Simulation summary

Formula, Space group, Case, Theory, Remark, Result, expt.
Ti2Nb5 intermetallic, "I4/mmm, #139", -, r²SCAN + SOC, -, Ti orbital moment for magnetization along the c axis -0.020 μB; Ti orbital moment for magnetization along [1 −1 0] -0.020 μB, -
rubidium copper uranium sulfide RbCuUS3, "Cmcm, #63", -, DFT-r2SCAN, -, D(EF) 0.29 per eV per atom, -
Rb2Eu2BiSb, P4mm, -, r²SCAN + SOC, -, Bi orbital moment for magnetization along the c axis 0.013 μB; Sb orbital moment for magnetization along the c axis 0.005 μB; europium orbital moment m_orb for S ∥ a -0.053 μB; bismuth orbital moment m_orb for S ∥ a 0.015 μB; antimony orbital moment m_orb for S ∥ a 0.005 μB, -
GeTa2O6, "Cc, #9", "Cl incorporated on the O sublattice, Wyckoff 4a (0.42, 0.42, 0.08), at the chemical potential limit that most favors the defect", r²SCAN with HSE06 band edges, -, "defect formation energy ΔHD,q (q = +1, EF = EV) -0.10 eV", -
rhombohedral LaAlO3, "R-3c, #167", pair made of interstitial H and an Al-site vacancy, PBE0, the host may rearrange around v_Al–H_i(+1); the host may rearrange around v_Al–H_i(0); a level of v_Al–H_i may be missing, transition level ε(0/+) measured from the VBM 1.29 eV, -
C38-type MnAlGe, -, -, r²SCAN + SOC, -, MAE per unit volume 0.22 MJ/m³; magnetocrystalline anisotropy (MCA) 0.062 meV per magnetic atom; magnetic anisotropy field HK 0.91 T; magnetic hardness parameter κ 0.86; upper limit of the energy product 76 kJ/m³, magnetic anisotropy constant 0.65 MJ/m³ (tetragonal)
swedenborgite (NaBe4SbO7), -, holes, HSE06 + SOC, -, maximum S²σ/τ at 600 K 25 ×10¹⁰ W/(m K² s); maximum S²σ/τ at 900 K 29 ×10¹⁰ W/(m K² s), -
SrLa4ON4, "I4/m, #87", -, HSE06 + SOC, -, intrinsic S at T = 600 K (DOS scattering model) -966 μV/K; intrinsic S at T = 900 K (DOS scattering model) -685 μV/K, -